First-principles data

Crystal & System & Theory & Remark & Result \\
\hline
α-cristobalite SiO2(101) with 4.9 single silanols per nm² & reaction O-AlMe(OiPr)* + NH3 → O-Al(NH2)(OiPr)* + CH4 (co-reactant's ligand exchange; following O-H* + AlMe2(OiPr) → O-AlMe(OiPr)* + CH4; the grafted Al is bonded to one O and one OH of the surface), 1.63 nm² cell & transition-state theory on rev-vdW-DF2//r2SCAN+rVV10 & r2SCAN+rVV10 missed its lab check on barriers & lg(r/s⁻¹) per free surface site, gas → TS, 1 Torr, 100 °C -7.3; lg(r/s⁻¹) per free surface site, gas → TS, 1 Torr, 200 °C -5.2; lg(r/s⁻¹) per free surface site, gas → TS, 1 Torr, 300 °C -3.8; lg(r/s⁻¹) per free surface site, gas → TS, 1 Torr, 400 °C -2.8; log10 of the rate constant in s⁻¹ from the adsorbed state at 100 °C -6.4; log10 of the rate constant in s⁻¹ from the adsorbed state at 200 °C -2.3 \\
Si(001)-(2×1) with SB steps lacking rebonded edge atoms and H passivation away from the reaction site & reaction SiH3Cl(g) → SiH2Cl* + H* (dissociative adsorption) at two neighbouring atoms of a step's edge (bare Si and bare Si), 4.73 nm² cell & transition-state theory on r2SCAN+rVV10 & this method missed its lab check on barriers; a spin crossing wasn't calculated; its electronic state is in doubt & lg(r/s⁻¹) per free surface site, gas → TS, 1 Torr, 400 °C 3.0; lg(r/s⁻¹) per free surface site, gas → TS, 1 Torr, 600 °C 3.0; lg(r/s⁻¹) per free surface site, gas → TS, 1 Torr, 800 °C 3.0; lg(r/s⁻¹) per free surface site, gas → TS, 1 Torr, 1000 °C 3.1; log10 of the rate constant in s⁻¹ from the adsorbed state at 400 °C 11.1; log10 of the rate constant in s⁻¹ from the adsorbed state at 600 °C 11.3 \\
(100) facet of HfF4 & ligand transfer F* + AlCl(CH3)2 → CH3* + AlFCl(CH3), which hands CH3 to a top Hf atom (originally bonded to 6 F), 1.52 nm² cell & transition-state theory on HSE06-D3(BJ)//r2SCAN+rVV10 & r2SCAN+rVV10 missed its lab check on barriers; a higher saddle may lie on the way; a lower path may exist; the barrier may be largely the molecule's release from another site; the products lie above the transition state & log10 of the pseudo-first-order rate constant in s⁻¹ per free site, from the gas at 1 Torr and 350 °C 1.4; log10 of the rate constant (s⁻¹) from the adsorbed state at 150 °C -3.4; log10 of the rate constant (s⁻¹) from the adsorbed state at 250 °C -0.5; log10 of the rate constant (s⁻¹) from the adsorbed state at 350 °C 1.5 \\
amorphous HfO2 with 6.7 F per nm² & ligand transfer F* + HCl → Cl* + HF, which hands Cl to a top Hf atom (originally bonded to 5 F and 1 O), 1.19 nm² cell & transition-state theory on RPBE//r2SCAN+rVV10 & r2SCAN+rVV10 missed its lab check on barriers; a lower path may exist; one patch of a glass that a learned potential made; the barrier may be largely the molecule's release from another site; the products lie above the transition state; the surface is metastable, as it has a lower form & log10 of the pseudo-first-order rate constant in s⁻¹ per free site, from the gas at 1 Torr and 150 °C -2.7; log10 of the pseudo-first-order rate constant in s⁻¹ per free site, from the gas at 1 Torr and 250 °C -1.7; log10 of the pseudo-first-order rate constant in s⁻¹ per free site, from the gas at 1 Torr and 350 °C -1.0 \\